crystal & symmetry & system & theory & remark & result \\
\hline
tantalum(V) nitride & Cmcm & Pt$_\text{Ta}$ defect, Wyckoff position 8f, coordinated by 6 N at 2.09 Å on average & DD-RSH-CAM & spin-orbit coupling matters here, and is left out; less sure for a partly filled d or f shell; a charge may not be stable & transition level above valence band (-1/-3) 2.09 eV; transition level below conduction band (-1/-3) 0.22 eV \\
ordered Hf$_{0.5}$Zr$_{0.5}$O$_{2}$ & Pc & Al$_\text{Zr}$-F$_\text{O}$ associate, atomically ordered alloy, global-minimum geometry for each charge state q & HSE & not checked against measurements & transition level above valence band (-1/-2) 5.49 eV; pressure coefficient of the transition level's height above the valence band (-1/-2) 16 meV/GPa; pressure coefficient of the transition level's depth below the conduction band (-1/-2) -5 meV/GPa \\
monoclinic zirconia & P2$_{1}$/c & F$_\text{O}$-Y$_\text{Zr}$ associate, most stable geometry for each charge state & DD-r2SCAN & not checked against measurements & transition level above valence band (0/-1) 5.67 eV; pressure coefficient of the transition level's height above the valence band (0/-1) 23 meV/GPa; pressure coefficient of the transition level's depth below the conduction band (0/-1) -21 meV/GPa \\
cristobalite-like GeSe2 & I-42d & interstitial W & r2SCAN+rVV10 with HSE06 band edges & a lower state may be missing; spin-orbit coupling matters here, and is left out; less sure for a partly filled d or f shell; an unsure finite-size correction & transition level above valence band (+3/+2) 0.37 eV; transition level below conduction band (+3/+2) 2.01 eV \\
substitutional Fe on the Mo site next to Te vacancy in freestanding 2H-MoTe$_{2}$ monolayer & - & - & rev-vdW-DF2 & such values missed their lab check & transition level above valence band (-1/-2) 1.72 eV; transition level below conduction band (-1/-2) -0.61 eV; transition level relative to the vacuum level (-1/-2) -3.36 eV \\
α-quartz SiO2 & P3221 & F on O's site next to S on O's site, net spin 1 μB at charge 0 and 0 μB at charge -1, in a metastable form at charge -1 & DD-r2SCAN & one charge is never the lowest (negative U) & transition level above valence band (0/-1) 7.68 eV; transition level below conduction band (0/-1) 2.90 eV \\
excess Ge atom in non-crystalline ZrO$_{2}$ & - & averaged over the lowest-energy site in each cell & r2SCAN+rVV10 on r2SCAN geometries & not checked against measurements; a learned potential made the glass & transition level above valence band (+4/+2) 2.26 eV \\
Zn2SnO4 & P4122 & Na on Sn's site & r2SCAN with HSE06 band edges & an unsure finite-size correction; the host's gap may be too narrow; the carriers probably lie mostly on the host's atoms & transition level above valence band (-2/-3) 2.26 eV; transition level below conduction band (-2/-3) 1.01 eV \\